Calculated properties

optB88-vdW predicts that ordered CaSe₀.₇₅Te₀.₂₅ (No. 139) (remark: doubtful: it includes the strain energy of another functional's geometry) has an E_f of -2.02 eV atom⁻¹. MACE-MPA-0 (machine-learned potential) gives Cs₂PbSe₂O₈ (No. 166) an atomic volume of 19.5 Å³/atom. DFT-PBEsol predicts that WAs₂ (No. 12) (+1% [010] uniaxial strain) has a wavenumber of the lowest-lying optical phonon at the Brillouin zone centre (negative if imaginary) of 118.7 1/cm. PET-OMat-S (machine-learned potential) predicts that Cd₂SnSiP₄ (No. 82) (remark: without LO-TO splitting) has a highest phonon wavenumber at q = 0 (without LO–TO splitting) of 437 1/cm.